Q: What does LDA give for As_Ga in wurtzite gallium nitride (1/18 substitution) (remark: doubtful: it includes the strain energy of another functional's geometry)?
A: The substitution energy is 4.05 eV.

Task: estimate the PBEsol result for Pb_In in tetragonal Zr₃ZnIn₂ (P4/mmm, No. 123) (1/18 substitution).
Answer: substitution energy 0.45 eV

Q: What does r²SCAN+rVV10 give for Co_Ge in cristobalite-type germanium dioxide (P4₁2₁2, No. 92) (1/8 substitution)?
A: The substitution energy is 3.51 eV.

Task: estimate the rVV10 result for Te_S in monoclinic HfSn₃S₂Se₆ (P2/m, No. 10) (1/4 substitution).
Answer: substitution energy 0.77 eV

Task: estimate the PET-OMat-S (machine-learned potential) result for Zr substituting for Hf in HfIrRhSn (I-4m2) (1 in 8).
Answer: substitution energy 0.06 eV

Q: What does optPBE-vdW give for Li substituting for Zn in Pt2PdZn4 (I4/mmm) (1 in 16) (remark: doubtful: it includes the strain energy of another functional's geometry)?
A: The substitution energy is -0.45 eV.

Q: What does PBEsol give for Fe substituting for Al (site 3 of 8) in Ti2TaMoAl8 (Pmm2) (1 in 16)?
A: The substitution energy is 0.08 eV.

Q: What does PET-MAD-S 1.6 (machine-learned potential) give for In_Ga (12-fold site) in tetragonal LaRhGa₅ (P4/mmm, No. 123) (1/20 substitution)?
A: The substitution energy is -0.03 eV.

Task: estimate the HSE06 result for Sb_P (site 2 of 2) in monoclinic CaP₂N₄ (Cc, No. 9) (1/8 substitution).
Answer: substitution energy 4.28 eV

Task: estimate the r2SCAN result for Ru_Au in A15 Ta₃Au (1/8 substitution).
Answer: substitution energy -1.25 eV

Q: What does SevenNet-0 (machine-learned potential) give for a substitutional vanadium impurity at the Pd site in pyrite-type palladium diselenide (1/8 substitution)?
A: The substitution energy is -0.88 eV.

Task: estimate the r²SCAN+D3(BJ) result for P substituting for B in Nb3Ru5B2 (P4/mbm) (1 in 8) (remark: doubtful).
Answer: substitution energy 0.62 eV

Q: What does PBEsol give for Ga substituting for Hg in Cd3HgS3Se (R3m) (1 in 4)?
A: The substitution energy is -0.43 eV.

Q: What does OFR2 give for Ag_Cu (next to 3 Au, 5 In and 6 Ni) in trigonal Ni₅AuCu₂In₄ (P3m1, No. 156) (1/6 substitution) (remark: doubtful: it includes the strain energy of another functional's geometry)?
A: The substitution energy is 0.19 eV.

Task: estimate the PBEsol result for S_O (site 2 of 2) in orthorhombic NaHgPO₄ (Cmcm, No. 63) (1/16 substitution).
Answer: substitution energy 2.93 eV

Task: estimate the TM result for Si substituting for Al (site 2 of 6) in AgCu3Al6 (P3m1) (1 in 18) (remark: doubtful: it includes the strain energy of another functional's geometry).
Answer: substitution energy 0.65 eV